Formula, Case, Theory, Remark, Result
beta-gallium sesquioxide, "(Hᵢ + Oᵢ) complex, O site (3 × Ga, 1.84–1.94 Å), q = +1", r2SCAN, "such values missed their lab check, which had only other elements", Ga 2p binding energy shift relative to defect-free bulk in the initial-state approximation (single atom 3.5 Å from the defect centre) 0.38 eV
alpha-gallium mononitride, "(O_N + Sn_Ga) complex, charge state 0", r2SCAN, "such values missed their lab check, which had only other elements", "initial-state contribution to the Ga 2p XPS binding-energy shift from the pristine crystal, averaged over 2 atoms 2.2 Å from the defect centre 0.18 eV; Ga 2p binding energy shift relative to defect-free bulk in the initial-state approximation (single atom 2.3 Å from the defect centre) 0.14 eV; Ga 2p binding energy shift relative to defect-free bulk in the initial-state approximation (single atom 3.1 Å from the defect centre) 0.08 eV; initial-state contribution to the Ga 2p XPS binding-energy shift from the pristine crystal, averaged over 2 atoms 4.1 Å from the defect centre -0.03 eV; Ga 2p binding energy shift relative to defect-free bulk in the initial-state approximation (single atom 4.2 Å from the defect centre) -0.02 eV"